Formula; System; Functional; Remark; Reaction energy for separately adsorbed reactants and products [eV]
reaction HCl* → Cl* + H* on Si-terminated MnP-type RhSi(011) (axes b < a < c) precovered with 8.8 Cl per nm²; periodic surface cell of 1.58 square nanometres; optB88-vdW//rev-vdW-DF2; not checked against measurements; -0.53